First-principles data

Task: estimate the hybrid DFT (HSE06) result for MnFe5GeGa (Amm2) (+1% uniaxial strain along [010]).
Answer: net spin moment 2.33 Bohr magnetons per atom

Q: What does PBEsol+SOC give for Sn3S2Se2Te2 (P3m1)?
A: The DOS within ~0.2 eV of EF is 0.246 states/eV per atom.

Q: What does hybrid DFT (HSE06) give for NbTe4 (P4/mcc)?
A: The calculated E_gap is 0.00 eV.
In experiments on it, the band gap is 0 eV (metallic, no gap).

Q: What does AM05 give for WScMg2O6 (C2/m, monoclinic) (remark: doubtful: it includes the strain energy of another functional's geometry)?
A: The ΔHf is -2.62 eV atom⁻¹.